Simulation summary

## Si(111) with a monolayer of H (one on each outermost Si atom), etch step (*Si)GeCl3 → *SiCl + GeCl2(g) (GeCl2 leaving), cell area 1.15 nm²
HSE06-D3(BJ)//r2SCAN+rVV10 with a CCSD(T) cluster correction results
remark: not checked against measurements
reaction energy (to the adsorbed products, before desorption): 0.44 eV

## tetragonal P42/nmc ZrO$_{2}$ with Ca substituting 3.12% of the cation sites and charge-compensating vacancies on 1.56% of the O sites, zero stress, one Zr$_{31}$CaO$_{63}$ special quasirandom structure (SQS)
DFT (LDA) results
remark: the same calculation in r2SCAN+rVV10 missed its lab check
energy relative to the polar Pca21 phase: -4.3 meV per formula unit

## gaseous GeS, name: germanium monosulfide
CCSD(T)//ωB97X-D3(BJ) results
remark: not checked against measurements
adiabatic ionization energy: 10.03 eV
vertical electron affinity: 0.44 eV
adiabatic electron affinity: 0.60 eV
anion vertical detachment energy: 0.67 eV

## a-In-Zn-O (cation ratio In:Zn = 1:2), O atom (bonded to 2 In and 1 Zn at 2.04 to 2.09 Å), non-defective cell, melt-quench realization 1
HSE06 on r2SCAN geometries results
remark: such values missed their lab check; a learned potential made the glass
quadrupole coupling C_Q of ¹⁷O: 4.85 MHz

## gas-phase dissociation Ge(OH)(OiPr)⁻ → Ge(OH) + OiPr⁻
ωB97M-V//ωB97X-D3(BJ) results
remark: not checked against measurements
dissociation energy at 0 K: 2.44 eV

## Si-N bond scission by aqueous HF in Si(NH$_{2}$)$_{2}$F-NHSiH$_{3}$ (a model cluster for Si3N4), 2 extra explicit H2O, [etchant] = 1 M, associative alternative to the lowest pathway found
DLPNO-CCSD(T)/CBS//B3LYP-D4 plus ωB97M-V/SMD solvation results
remark: this method missed its lab check; the vibrations don't confirm a saddle; ωB97M-V's Si-N barriers are far below those from measured etch rates
Gibbs energy barrier at 25 °C (largest rise from the reactants or any minimum reached first): 58.0 kJ/mol

## alpha-quartz SiO2 (P3221), S on O's site next to a vacancy of O, net spin 1 μB at charge -1 and 0 μB at charge -2, in a metastable form at charge -2
DFT-r2SCAN results
remark: the same atoms are lower as another defect; one charge would lose its carrier to a band; such values missed their lab check
relaxation energy (charge -1, from the geometry of charge -2): 2.01 eV
Huang Rhys factor (charge -1, from the geometry of charge -2): 56
effective phonon energy (charge -1, along the -1/-2 configuration coordinate): 32 meV
effective phonon energy (charge -2, along the -1/-2 configuration coordinate): 39 meV
emission width at 0 K (hole capture at charge -2): 0.66 eV

## two-atom system of uncharged Ca and Te in free space, lowest-lying electronic state obtained
scalar-relativistic r2SCAN results
highest occupied orbital energy (0.6 Å apart): -3.65 eV
highest occupied orbital energy (0.7 Å apart): -3.18 eV
highest occupied orbital energy (0.8 Å apart): -3.81 eV
highest occupied orbital energy (0.9 Å apart): -4.71 eV
highest occupied orbital energy (1 Å apart): -4.17 eV
highest occupied orbital energy (1.1 Å apart): -3.02 eV

## reaction Si(NH$_{2}$)$_{3}$(N(CH$_{3}$)$_{2}$) + H$_{2}$O → CH$_{3}$(NHCH$_{3}$) + Si(OH)(NH$_{2}$)$_{3}$ in aqueous solution, 1 M in pure H2O, no dissociation, no explicit solvent waters
ωB97M-V/C-PCM//B3LYP-D4 results
remark: checked against only a few measurements
Gibbs energy of reaction at 25 °C: -61.1 kJ/mol

## AlCl3 adsorbed on amorphous Al2O3 with 7.2 OH per nm², coverage 0.90 per nm², intact
HSE06-D3//r2SCAN+rVV10 results
remark: not checked against measurements; one small patch, and a learned potential made the glass; the surface is metastable, as it has a lower form; a bond of the surface opens
adsorption energy (against half a free Al2Cl6 molecule): -2.14 eV

## two-atom system of uncharged F and W in free space, lowest-lying state found, central collision (b = 0), energy in the centre-of-mass frame
scalar-relativistic MP2 results
remark: not checked against measurements
distance of closest approach (at 300 eV): 0.692 Å
distance of closest approach (at 1000 eV): 0.4941 Å
distance of closest approach (at 3000 eV): 0.338 Å

## the aqueous equilibrium [Pb(HO2)(H2O2)(OH)] + HO2⁻ ⇌ [Pb(HO2)3]⁻ + H2O, ligand, in any protonation state: peroxide
DLPNO-CCSD(T)/CBS//B3LYP-D4 plus ωB97M-V/SMD solvation with no outer waters results
remark: the same calculation in ωB97M-V/SMD missed its lab check; the method's mean absolute error on like measurements is 9.5 log units
log10 of the binding constant at 25 °C: 12.0

## aqueous [Pd(OH)6]²⁻, octahedral, singlet
ωB97M-V/SMD//B3LYP-D4 with no outer waters results
HOMO energy: -9.741 eV
LUMO energy (may be a diffuse state): 0.262 eV
continuum solvation energy: -934.8 kJ/mol
dipole moment (about the center of mass): 0.01 D

## reaction SiH2OCH3* → SiHOCH3* + H* on Si-terminated ZrSi2(021) (axes c < a < b)
harmonic transition-state theory on optB88-vdW//rev-vdW-DF2 results
remark: the same calculation in rev-vdW-DF2 missed its lab check on barriers
log10 of the forward rate constant in s⁻¹ (200 °C): 6.6
log10 of the forward rate constant in s⁻¹ (300 °C): 7.6
log10 of the forward rate constant in s⁻¹ (400 °C): 8.3
log10 of the backward rate constant in s⁻¹ (300 °C, per site at unit coverages): 7.9

## amorphous oxide with a metal composition of In:Ga:Zn = 3:1:1, In atom (bonded to 5 O at 2.07 to 2.15 Å), non-defective cell, melt-quench realization 4
DFT-r2SCAN results
remark: such values missed their lab check, which had only other elements; a learned potential made the glass
quadrupole coupling C_Q of ¹¹⁵In: 193 MHz
field-gradient asymmetry η: 0.59

## amorphous In-Ga-Zn oxide (In:Ga:Zn = 2:1:1), Zn atom (bonded to 4 O; to 5 O without the defect; 2.21 Å from the defect) at an O vacancy holding two H (charge 0; as two H on metals; the missing O was bonded to 1 In, 1 Ga and 2 Zn; nearest metals In at 1.9 Å, Ga at 2.0 Å, Zn at 2.1 Å, Zn at 2.2 Å and Zn at 3.6 Å)
LAK on r2SCAN geometries results
remark: such values missed their lab check; a learned potential made the glass
quadrupole coupling C_Q of ⁶⁷Zn: -22.2 MHz

## reaction Ru(cymene)* + O* → Ru* + cyclo[C(CH(CH3)2)CHCHC(CH3)(O)CHCH]* on Ru(10-15), cymene: p-cymene
harmonic transition-state theory on RPBE//rev-vdW-DF2 results
remark: only an estimate, as no saddle converged
log10 of the forward rate constant in s⁻¹ (200 °C, per site at unit coverages): -21.9
log10 of the forward rate constant in s⁻¹ (300 °C, per site at unit coverages): -15.9
log10 of the forward rate constant in s⁻¹ (400 °C, per site at unit coverages): -11.7
log10 of the backward rate constant in s⁻¹ (300 °C, per site at unit coverages): -1.0

## non-crystalline SiO$_{2}$ with 1 mol of OH per 6 mol of Si (simulation cell Si$_{36}$O$_{75}$H$_{6}$), one Ne atom, saddle point at a single cell's diffusion bottleneck, in an Si7O7 ring, centered 2.1 Å from the closest atom of the guest-free glass, closest contact d(Ne–O) = 2.34 Å
r2SCAN+rVV10 results
remark: the glass is a bond-switching model
harmonic wavenumber of the guest with the glass held still (highest mode): 270 cm-1
harmonic wavenumber of the guest with the glass held still (2nd highest mode): 180 cm-1

## attack by water, facilitated by aqueous H$_{2}$PO$_{4}$⁻, that cleaves the Si–N linkage of a Si(OH)$_{3}$-NHSiH$_{3}$ cluster representing silicon nitride, 3 added explicit waters, c(etchant) = 1 mol/L, along the associative path
ωB97M-V/SMD//B3LYP-D4 results
remark: this method missed its lab check
electronic energy of the reactant complex relative to the separated reactants: -54.2 kJ/mol
electronic energy of the first transition state relative to the separated reactants (Si-O forms): -10.6 kJ/mol
electronic energy of the first intermediate relative to the separated reactants (adduct): -33.2 kJ/mol
electronic energy of the second transition state relative to the separated reactants (H transfer): -33.0 kJ/mol
electronic energy of the second intermediate relative to the separated reactants (adduct): -51.3 kJ/mol
electronic energy of the third transition state relative to the separated reactants (Si-N breaks): -34.6 kJ/mol

## Ca-Hf co-doped wurtzite AlN with 8.33% Ca and 8.33% Hf on the cation sites, (0001) growth plane, +3% biaxial strain, one quasi-random Al$_{40}$Ca$_{4}$Hf$_{4}$N$_{48}$ simulation cell, free of domain walls
r2SCAN+rVV10 results
remark: this method missed its lab check
piezoelectric constant d33,f of a clamped film (along its normal): 11.54 pm/V

## Cu in place of one Rh atom 0.2 Å below the Al/Rh-terminated RhAl(110) surface
rev-vdW-DF2 results
height of Cu above the clean surface's top atoms: -0.13 Å
displacement of Cu from the lattice site: 0.06 Å
distance from Cu to the nearest Al: 2.56 Å
distance from Cu to the nearest Rh: 2.92 Å
Bader charge of Cu: -0.67 e
largest displacement of a host atom: 0.07 Å

## dissociative electron attachment to gas-phase SnCl$_{2}$(OH)$_{2}$ forming OH⁻ and SnCl$_{2}$(OH)
B2GP-PLYP-D3(BJ)//ωB97X-D3(BJ) results
remark: not checked against measurements
thermochemical threshold energy at 0 K: 1.88 eV

## the gas-phase dissociation AlMe(NCO)⁺ → Al(NCO) + CH3⁺
ωB97M-V//ωB97X-D3(BJ) results
remark: not checked against measurements
dissociation energy at 0 K: 4.45 eV

## bcc Mo(001) / Al-terminated θ-CuAl2(001) junction, lower crystal first, 4:1 ratio of surface cells, max. strain 2.5%, 45° between close-packed directions of adjacent crystals
r2SCAN + Landauer transport results
remark: this method missed its lab check on sharp joins of pure metals; an idealized interface; it has moments that may be an artifact
specific resistance: 4.50 fΩ m²
mean electron reflection probability (incident from the lower Mo): 85.6 %
mean electron reflection probability (incident from the upper CuAl2): 82.4 %
Landauer conductance per area: 0.1867 ×10¹⁵ S/m²